Computed values

[r2SCAN meta-GGA] Na3Mn2US6 [C2/m]: electron effective mass = 8.80 m_e
[r2SCAN meta-GGA] CeRuSi [P4/nmm]: reflectance (450 nm) = 46 %, reflectance (550 nm) = 46 %, reflectance (633 nm) = 47 %, reflectance (650 nm) = 47 %